- Pb2SeS (#166): r2SCAN+rVV10 shear elastic modulus 32 GPa, Young's modulus of elasticity 80 GPa
- ScSe5 (Cmcm): r2SCAN+D4 ρ_calc 4.69 g/cm3, energy relative to the most stable decomposition products 130 meV/atom, density of states at the Fermi energy 0.22 per eV per atom
- Cu2BeSiS4 (I-42m), temperature: 600, carriers: electrons, doping: 19: r2SCAN P-wave modulus (AMSET input) 155 GPa
- Pt3Si4 (#12): r2SCAN, for the best-conducting or the mean polarisation (remark: above a zero of ε1 at 2.55 eV that is too damped to count) lowest plasmon energy (best-conducting or mean polarization) 20.16 eV
- Tm3NiRhIn4 (P-6): Meep, on r2SCAN+rVV10 extinction ratio of the wire-grid polarizer at 193 nm 14.0 dB, wire grid polariser transmission at 193 nm 28 %
- chalcopyrite cadmium silicon phosphide, temperature: 300, bands: hse06, carriers: holes, doping: 19: r2SCAN's bands fitted to HSE06's (with spin-orbit coupling) HSE06 band gap of the underlying bands, including spin–orbit coupling 2.00 eV
- Ag3Pd6Te (#10), temperature: 300: r2SCAN (remark: without scattering by electrons; metallic, and in good metals electrons carry most of the heat; the lattice part leaves out scattering by electrons, so may be too high) max. principal κ_L (300 K, BTE, r2SCAN) 1.49 W/m·K, Tr(κ_L)/3 of the isotopically pure material at 300 K (BTE, r2SCAN functional) 1.41 W/m·K, lattice thermal conductivity along the a axis at 300 K from the Boltzmann transport equation with r2SCAN 1.32 W/m·K, κ_lat,b (300 K, BTE, r2SCAN) 1.46 W/m·K, phonon thermal conductivity along the c axis at 300 K from r2SCAN Boltzmann transport calculations 1.44 W/m·K
- L12 IrMn3 (#221): r2SCAN ρ_calc 10.66 g/cm3, energy relative to the most stable decomposition products -57 meV/atom, cohesive energy per atom 4.57 eV/atom, density of states at the Fermi energy 0.37 per eV per atom; vs lab value: density 11070 kg/m³ (L12 (AuCu3 type))